| crystal | space group | functional | result |
|---|---|---|---|
| Y3Rh7As4 | C2/m | r2SCAN | average interband contribution to Im(ε) in the 800–2500 nm range 31 |
| Mo3CrGa2C2 | P3m1 | r2SCAN | imaginary dielectric function ε2 (interband only) at 0.5 eV 38; imaginary dielectric function ε2 (interband only) at 0.75 eV 34; imaginary dielectric function ε2 (interband only) at 1 eV 34; imaginary dielectric function ε2 (interband only) at 1.25 eV 32; imaginary dielectric function ε2 (interband only) at 1.5 eV 28; imaginary dielectric function ε2 (interband only) at 2 eV 17 |
| CrV2Se6 | C2/m | r2SCAN+rVV10 | absolute value of the nuclear quadrupole coupling constant of vanadium 4.64 MHz; position of the highest-frequency peak in the vanadium NQR spectrum 0.944 MHz |
| C17H14CoN2O4 | P-1 | r2SCAN+rVV10 | opposite-spin valence band edge below the VBM 0.52 eV; spin splitting between the conduction band edges 0.04 eV |
| C16H8F4N2 | C2/c | r2SCAN+rVV10 | heat of formation -0.22 eV per atom |
| La3YS4 | Cmmm | r2SCAN | lightness (L*) 69; color coordinate a* 19; b* (CIELAB color) 20; CIELAB chroma 28 |
| Hf3Ti2In4 | C2/m | r2SCAN | density of states at the Fermi level with spin-orbit coupling 0.50 per eV per atom |
| SrZn2Bi2 | Fmmm | r2SCAN+rVV10 | PDOS(EF) of strontium 4d orbitals per eV per atom of Sr 0.16; PDOS(EF) of zinc 3d orbitals per eV per atom of Zn 0.005; PDOS(EF) of bismuth 6s orbitals per eV per atom of Bi 0.027; PDOS(EF) of bismuth 6p orbitals per eV per atom of Bi 0.35 |
| BaSb2B2O7 | R32 | r2SCAN | compression modulus 83 GPa |
| Mg2Pd5Sb2 | P4/mmm | r2SCAN | PDOS(EF) of palladium 4d orbitals per eV per atom of Pd 0.26; PDOS(EF) of antimony 5s orbitals per eV per atom of Sb 0.059; PDOS(EF) of antimony 5p orbitals per eV per atom of Sb 0.50 |
| KTb(SeO4)2 | P-3 | r2SCAN | principal EFG component Vzz at the K site 0.097 ×10²¹ V/m²; potassium electric field gradient (EFG) asymmetry parameter 0.00; absolute value of the nuclear quadrupole coupling constant of potassium 0.141 MHz; position of the highest-frequency peak in the potassium NQR spectrum 0.070 MHz; principal EFG component Vzz at the Se site -7.22 ×10²¹ V/m²; selenium electric field gradient (EFG) asymmetry parameter 0.00 |
| Ca3Mg7Ir4 | C2/m | r2SCAN | minimum Mg–Ir interatomic distance 2.60 Å; minimum Ca–Ir interatomic distance 2.97 Å |